At the DFT-r2SCAN level, a free-standing 0.47 nm diameter [100] nanowire of Al2Pt (space group Fm-3m) (6-atom Al4Pt2 repeat unit) shows a N(EF) of 0.455 states/(eV atom).
At the RPBE on rescaled r2SCAN geometries level, a free-standing 1.3 nm thick (0001) film of NTa (space group P-6m2) (thickness 9 atomic layers, two Ta-terminated surfaces, plus an ordered top-side H adlayer, areal density 6.7 at./nm²) (remark: a slightly lower magnetic state may exist) shows a DOS at EF per conductor atom of 0.235 states/(eV atom).
According to PBEsol on rescaled r2SCAN geometries, a free-standing 0.84 nm diameter [110] nanowire of Ta2Si (space group I4/mcm) (30 atoms per repeat, as Ta20Si10) (remark: partly reconstructed from the ideal cut) has a N(EF) of 0.702 states/(eV atom).
According to LDA on PBEsol geometries, randomly placed Nb atoms on Ni sites in NiSi (space group Pnma) (3.1 per 100 lattice sites, or 6% of the Ni sites) has a N(EF) of 0.33 states/(eV atom).
At the LDA on PBEsol geometries level, antisite disorder in AlRu (space group Pm-3m) (long-range order parameter S = 0.75 (S = 1 fully ordered, S = 0 fully random), ferromagnetic starting moments) shows a N(EF) of 0.56 states/(eV atom) and an E − E_perfect per atom of 0.132 eV per atom.
According to PBEsol on rescaled r2SCAN geometries, a free-standing 1.08 nm thick (0001) film of Os (space group P63/mmc) (slab of 5 atomic layers, ordered F adlayer (7.7 atoms/nm²) on the top surface) has a DOS at EF per conductor atom of 0.822 states/(eV atom).
According to r2SCAN on PBEsol geometries, randomly placed F atoms on N sites in NZr (space group Fm-3m) (c = 12.0/100 per lattice site, or 24% relative to N sites only) (remark: many defects may have changed form on relaxing) has a N(EF) of 0.35 states/(eV atom).
At the LDA on PBEsol geometries level, amorphous Ru60Ta15C25 (melt-quenched) (remark: some light atoms bonded to each other; a learned potential made the glass) shows a DOS at the Fermi level of 0.71 states/(eV atom).
According to LDA on PBEsol geometries, amorphous Ru65Mo35 (melt-quenched) (remark: a learned potential made the glass) has a DOS at the Fermi level of 0.92 states/(eV atom).
At the DFT-PBEsol level, randomly placed Cl atoms on Ni sites in AlNi (space group Pm-3m) (c = 2.8/100 per lattice site, or 6% relative to Ni sites only) shows a N(EF) of 0.37 states/(eV atom).
According to DFT-r2SCAN, a free-standing 2.05 nm diameter [0001] nanowire of MoP (space group P-6m2) (73-atom Mo37P36 repeat unit) (remark: magnetic here, unlike the bulk, perhaps spuriously; functionals differ widely on its moments; its moments gain little, and may vanish with more k-points) has a N(EF) of 0.509 states/(eV atom).
At the PBEsol on rescaled r2SCAN geometries level, a free-standing 1.83 nm thick (112) film of Pt2Si (space group I4/mmm) (9 atomic layers) shows a N(EF) of 0.284 states/(eV atom).